First-principles data

crystal, symmetry, system, functional, remark, result
wurtzite GaN with Be on 8.33% of the cation sites and Hf on 8.33% of the cation sites, -, "stress-free, one quasi-random Ga40Be4Hf4N48 cell", LDA, the same calculation in r2SCAN+rVV10 missed its lab check, optical permittivity perpendicular to c 5.89; optical permittivity along c 6.12
rhombohedral ZnInGaO4, R3m, "Pt-for-Ga substitution, chemically ordered cell, 1E20 defects/cc, each of charge -1, Pt relaxes away from the substitutional site, carrier scattering of phonons omitted", r2SCAN + T-matrix and Boltzmann transport, "this method missed its lab check on dopants that give free carriers; the defect's scattering is probably a little low; the real, disordered material conducts heat much less well", lattice thermal conductivity at 300 K (perpendicular to c) 18.3 W/(m K); lattice thermal conductivity at 300 K (along c) 13.6 W/(m K)
amorphous Ga-Zn mixed oxide with a molar Ga-to-Zn ratio of 5:1, -, "O atom (neighbours Ga at 1.87 Å (which has 4 O), Ga at 1.88 Å (4 O), Zn at 1.93 Å (4 O); 2.53 Å from the defect) at an O vacancy (charge 0; the missing O was bonded to 2 Ga and 1 Zn; nearest metals Ga at 1.6 Å, Ga at 1.6 Å, Zn at 2.3 Å, Ga at 2.9 Å and Ga at 3.2 Å)", HSE06 ΔSCF on r2SCAN geometries, not checked against measurements; a learned potential made the glass, core-level O 1s binding-energy shift (relative to its element's mean in the defect-free film) 0.32 eV
ordered Hf0.5Zr0.5O2, P21, "Ca-for-Zr substitution, ordered alloy", HSE06, -, "distance from the Ca atom to its nearest neighbour, O (charge 0) 2.13 Å; displacement of the Ca atom from the lattice site (charge 0) 0.24 Å; distance from the Ca atom to its nearest neighbour, O (charge -2) 2.19 Å; displacement of the Ca atom from the lattice site (charge -2) 0.05 Å"
amorphous InGaZnO_x (In/Ga/Zn molar ratio 2/3/1), -, "O atom (bonded to 1 In and 2 Ga; 3.14 Å from the defect) at an O vacancy (charge +2; the missing O was bonded to 1 In, 2 Ga and 1 Zn; nearest metals In at 2.0 Å, Ga at 2.0 Å, Zn at 2.2 Å, Ga at 2.4 Å and Ga at 3.4 Å)", LAK on r2SCAN geometries, such values missed their lab check; a learned potential made the glass; includes a lasting rearrangement of the glass, quadrupole coupling C_Q of ¹⁷O 5.36 MHz
amorphous In-Zn mixed oxide with a molar In-to-Zn ratio of 1:2, -, "O atom (bonded to 1 In and 3 Zn at 1.94 to 2.11 Å), quenched sample no. 6, free of defects", LAK on r2SCAN geometries, such values missed their lab check; a learned potential made the glass, quadrupole coupling C_Q of ¹⁷O 1.64 MHz
gas-phase dissociative ionization e⁻ + MgCp2 → MgCp + Cp⁺ + 2 e⁻, -, -, CCSD(T)//ωB97X-D3(BJ), not checked against measurements, thermochemical threshold energy at 0 K 11.92 eV
"SiCl3N(C(CH3)(NCH3))(CH3)* → Me-amd* + SiCl3* over NiSi(010), Ni/Si termination, axes b < a < c", -, "Me-amd: N,N'-dimethylacetamidinate", r2SCAN+rVV10//rev-vdW-DF2, "not checked against measurements; a lower, chelated state may have been missed", reaction energy (each species adsorbed separately) -1.22 eV
Fe at the Mo(001)/TiN(001) coincidence interface, -, "Mo-site substitutional solute 1.8 Å off the interface plane, 1 solute per 0.79 nm², 8:9 surface-cell ratio, 45° in-plane rotation, TiN under -0.7% and -0.7% strain", r2SCAN, "not checked against measurements; an idealized interface, with no sites tried inside the TiN", segregation energy from a substitutional site in bulk Mo (negative if bound) -1.53 eV
As in place of one Ti atom 5.1 Å below the Si/Ti-terminated Ti5Si3(0001) surface, -, As relaxes off the site, rev-vdW-DF2, this method missed its lab check on pure metals, "substitution energy (As taken from gaseous AsH3 minus 3/2 H2, Ti returned to solid Ti) 0.90 eV"
zinc-blende GaAs, F-43m, "B on As's site, charge -2, Td symmetry, local vibrational mode: the only one, 3-fold degenerate", r2SCAN, -, "harmonic wavenumber 588 cm-1; harmonic wavenumber (64-site cell, one k-point) 585 cm-1; harmonic wavenumber (¹⁰B in place of ¹¹B at the defect's B) 614 cm-1"
"OH-covered monoclinic HfO2(-111) (2.3 terminal OH nm⁻², 2.3 bridging OH nm⁻²)", -, "band of the skeletal bend at CH bonded to two C and Ru (mixed with the antisymmetric Ru-C stretch of CH bonded to two C and Ru; 2 modes per cell) at the reacting site after the step O-H* + RuCp2 → O-Ru(C5H5)* + CpH, simulation cell of 1.3 nm²", rev-vdW-DF2, not checked against measurements; the product may have lower forms, "infrared intensity (per cell, field normal to the surface) 8.2 km/mol"
reactant complex of the gas-phase reaction Hf(CH3O)(MeCp)2(CH3) + HOSiH2OSiH2OH → Hf(OSiH2OSiH2OH)(MeCp)2(CH3) + CH3OH, -, singlet; path: proton relay through the neighboring OH; second reactant: a molecular model of a pair of neighbouring silanols; surface modeled: silica, PW6B95-D3(BJ)//ωB97X-D3(BJ), not checked against measurements, enthalpy at 298 K relative to the separated reactants -55.1 kJ/mol
"indium-doped, cation-deficient ZnO, hexagonal BN-like polymorph with planarity enforced, 8.33% dopant and 4.17% compensating vacancies on cation sites", -, "fully relaxed Zn42In4O48 supercell, one special quasi-random structure", r2SCAN+rVV10, not checked against measurements, lattice constant a 3.437 Å; lattice constant c 4.479 Å
single interstitial W atom in a-Si4O5N2, -, averaged over the lowest-energy site in each cell, r2SCAN+rVV10 on r2SCAN geometries, not checked against measurements; a learned potential made the glass, transition level above valence band (+3/+2) 0.00 eV; transition level above valence band (+2/+1) 1.01 eV; transition level above valence band (+1/0) 1.85 eV
intermediate in the aqueous cleavage of the Si-N bond of Si(OH)3-NHSiH3 (a cluster model of silicon nitride) by water, -, "6 further explicit waters, in pure water, associative path; at this point: adduct", ωB97M-V/SMD//B3LYP-D4, -, Si-N Wiberg bond order (bond to the leaving group) 0.41; intrinsic atomic orbital charge on the central Si 1.82 e; intrinsic atomic orbital charge on the leaving N -0.93 e